Calculated properties

Task: estimate the r²SCAN result for a neutral vacant Si site (next to 4 Si) in Si₃Sn (Pmn2₁) (32-site supercell).
Answer: mean outward relaxation of the nearest neighbours around the defect -0.594 Å and maximum change in position of a host atom 2.248 Å

Q: What does MACE-MPA-0 (machine-learned potential) give for Fe substituting for Ru (site 2 of 2) in OsRu3B8 (Amm2) (1 in 9)?
A: The substitution energy is 0.51 eV.

Q: What does r²SCAN give for the (101̄0) surface plane of potassium bismuth sulfide (KBiS₂) (R3̄m) (t_film = 3.6 Å)?
A: The mean nearest-neighbor separation is 2.695 Å, the geometric slab thickness excluding atomic radii is 5.683 Å and the shortest interatomic contact is 2.402 Å.

Task: estimate the PBE+D3 result for a (110)-oriented CdMgSe₂ surface (I4̄2d) (t_film = 8.5 Å).
Answer: ionization energy 6.03 eV

Task: estimate the SevenNet-0 (machine-learned potential) result for GePt₂Si (P2₁/m) (remark: without LO-TO splitting).
Answer: highest-frequency Γ mode without LO–TO splitting 343 1/cm

Q: What does HSE06 give for Ge₂O₆Ti (C2)?
A: The theoretical bandgap is 5.80 eV.

Q: What does PBEsol give for a (001)-oriented orthorhombic ClNaO₄ surface (t_film = 10.7 Å)?
A: The mean nearest-neighbor separation is 1.608 Å, the geometric slab thickness excluding atomic radii is 9.513 Å and the shortest interatomic contact is 1.444 Å.

Q: What does r²SCAN give for Al₃AsGaSb₃ (Pm)?
A: The compression modulus is 59 GPa.